DFT results

- monoclinic RhTeBr (C2/m, no. 12), freestanding sheet, 3 monolayers: r2SCAN+D3(BJ) IP 5.38 eV
- Ba3SiI2 (Fddd), (010) surface, 10.4 Å film: PBEsol IP 2.63 eV